{"formula": "H2(ads) on Mo(110) with an initial EtCp coverage of 2.3 per nm²", "case": "lateral cell area: 1.75 nm²", "xc": "r2SCAN+rVV10//rev-vdW-DF2", "remark": "the same calculation in rev-vdW-DF2 missed its lab check on clean surfaces; an adsorbed state may be short-lived; it may split as it lands; the clean surface's cell may differ in width", "E_ads − E_ads(clean surface), positive if weaker [eV]": 0.20}